Within r²SCAN, rhombohedral BaAs2B2O7 (R32, No. 155) is found to have an average high-frequency dielectric constant of 3.413, a zero-frequency electronic refractive index (directional average) of 1.848 and a refractive index difference n_e − n_o of -0.124. Within rSCAN, Zn6S3Se2Te (P3m1) is found to have a calculated minimum vertical band gap of 0.728 eV.